Calculated properties

Calculations on Hg₂Pb₂TeSe₃ (Fmm2, #42) with r2SCAN meta-GGA (remark: doubtful: the cell and its end members may not have kept one structure) yield an excess enthalpy over a mechanical mixture of P4̄m2 HgPbSe₂ and P4̄m2 HgPbTe₂ of -1.176 meV/atom.